Simulation summary

[r2SCAN ΔSCF on r2SCAN+rVV10 geometries] hydroxylated wurtzite ZnO(0001) surface with 5.6 OH per nm² in bridge sites, surface Zn atom (bonded to 4 O, and to I of the adsorbate; 1.1 Å below the adsorbate-free surface's top heavy atom) beside the adsorbed product of the step O-H* + SnI4 → O-SnI3* + HI, θ = 0.92 nm⁻² (remark: its lab check passed, but had no case like this; the slab has an unscreened polarization field; the product may have lower forms): ΔBE_final(Zn 2p3/2) vs. substrate peak = 0.05 eV